Calculated properties

Task: estimate the DFT (PBEsol) result for C15 HfV$_2$ in Fd$\bar{3}$m (remark: without LO-TO splitting).
Answer: ω$_{max}$(Γ) 265 cm^-1

Q: What does DFT (PBEsol) give for AlSiTa$_4$ in I422?
A: The heat of formation is -0.38 eV/atom.

Q: What does DD-RSH-CAM give for Cs$_2$SnTe$_4$Zn$_2$ in C2/m?
A: The calculated energy gap is 1.34 eV.

Q: What does DFT (r2SCAN) give for LiBaInSb2 in I-4m2?
A: The a is 4.522 Å, the unit-cell parameter c is 14.82 Å, the mass density is 5.507 g/cm3 and the ⟨d$_{NN}$⟩ is 3.059 Å.

Task: estimate the DFT-LDA result for LaCu2BiO2Te2 in P4mm.
Answer: heat of formation -1.37 eV/atom

Q: What does DFT (r2SCAN) give for BeHg$_4$SSe$_4$ in R3m?
A: The heat of formation is -0.31 eV/atom.

Task: estimate the DFT (r2SCAN) result for Hf2GaZn3 in R-3m.
Answer: N(E) within ~0.2 eV of E$_F$ 0.716 states/eV per atom, intraband plasma frequency ω$_p$ (isotropic average) 4.241 eV, bare in-plane plasma frequency ω$_p$,ab 4.231 eV, Drude ħω_p (c-axis component) 4.260 eV, direction-averaged ρλ 12.28 10⁻¹⁶ Ω m² and basal-plane ρλ 12.38 10⁻¹⁶ Ω m²

Task: estimate the optB86b-vdW result for Sr2RuZnO6 in I4/m.
Answer: N(E) within ~0.2 eV of E$_F$ 0.434 states/eV per atom, DOS spin polarization near E$_F$ 92.80 % and maximum local spin moment 1.248 Bohr magnetons

Q: What does r²SCAN+rVV10 give for MoSe$_2$Te$_6$V$_3$ in P3m1?
A: The mass density is 6.635 g/cm3, the ⟨d$_{NN}$⟩ is 2.661 Å, the a is 3.535 Å, the unit-cell parameter c is 27.11 Å and the average V-site bond length (6 nearest neighbors) is 2.642 Å.

Task: estimate the r²SCAN+rVV10 result for ordered W$_{0.25}$Mo$_{0.75}$Te$_2$ in Imm2.
Answer: distance from molybdenum to the furthest atom in its first coordination sphere 2.724 Å

Task: estimate the DFT (r2SCAN) result for NiY in Pm$\bar{3}$m (with the lattice vectors of YPt).
Answer: ⟨d$_{NN}$⟩ 3.016 Å and average Ni-site bond length (8 nearest neighbors) 3.016 Å

Q: What does Stillinger-Weber (force field) give for HgZnSeTe in R3m?
A: The C$_{44}$ is 20.05 GPa, the VRH Poisson's ratio is 0.345, the polycrystalline longitudinal sound velocity is 3.381 km s⁻¹, the v$_t$ (polycrystal) is 1.643 km s⁻¹ and the Θ$_D$ (elastic) is 181.7 K.

Task: estimate the HSE06+BSE result for AsO$_6$SbSc$_2$ in R3m (under biaxial strain of +0.8% in the (10$\bar{1}$0) plane).
Answer: binding energy E$_b$ of the lowest-energy direct exciton 0.618 eV, lowest bright exciton energy 4.739 eV and refractive index at 589 nm including excitonic effects 2.189

Q: What does AM05+SOC give for B20 MnSi in P2$_1$3?
A: The net spin moment is 0.49 Bohr magnetons per atom.
In experiments on it, the saturation moment per atom is 0.2 μB (B20, spontaneous moment per Mn; helimagnetic in zero field).

Q: What does PET-OMAD-S (machine-learned potential) give for PdNiGe in P4/nmm (+0.75% biaxial strain in the (110) plane)?
A: The E$_{strain}$ is 1.396 meV per atom and the mean in-plane normal stress in the tension-positive convention is 2.248 GPa.

Task: estimate the hybrid DFT (HSE06) result for AlIn$_2$P$_3$ in P3m1.
Answer: calculated minimum direct energy gap 2.054 eV

Task: estimate the vdW-DF-cx result for CaMg$_3$ in P6$_3$/mmc (with the lattice vectors of Mg$_3$Y).
Answer: N(E) within ~0.2 eV of E$_F$ 0.625 states/eV per atom

Q: What does DFT (PBEsol) give for Br$_5$InK$_2$ in C2?
A: The minimum optical phonon frequency ω$_{min}$ at the Γ point (imaginary modes negative) is 24.15 cm^-1, the ⟨ε$_∞$⟩ is 2.839 and the mean long-wavelength refractive index is 1.685.

Task: estimate the SevenNet-l3i5 (machine-learned potential) result for MnNi$_7$ in Fm$\bar{3}$m.
Answer: minimum optical phonon frequency ω$_{min}$ at the Γ point (imaginary modes negative) 107.4 cm^-1

Task: estimate the DFT (r2SCAN) result for KLi$_2$NaS$_2$ in P4mm.
Answer: heat of formation -1.41 eV/atom

Task: estimate the PBEsol+D3 result for AuLaSSrTe$_2$ in Cmcm (remark: doubtful: it includes the strain energy of another functional's geometry).
Answer: heat of formation -1.41 eV/atom

Task: estimate the DFT (r2SCAN) result for MgS$_2$Te$_2$Zn$_3$ in Amm2.
Answer: heat of formation -0.85 eV/atom

Q: What does hybrid DFT (HSE06) give for PPdY in P6$_3$/mmc (under biaxial strain of +2% in the (0001) plane)?
A: The minimum optical phonon frequency ω$_{min}$ at the Γ point (imaginary modes negative) is -41.99 cm^-1.

Task: estimate the hybrid DFT (HSE06) result for MnSb$_2$ in Pnnm (remark: doubtful: it relaxed to a cell whose proportions differ from the given one's by over 8%).
Answer: net spin moment 1.53 Bohr magnetons per atom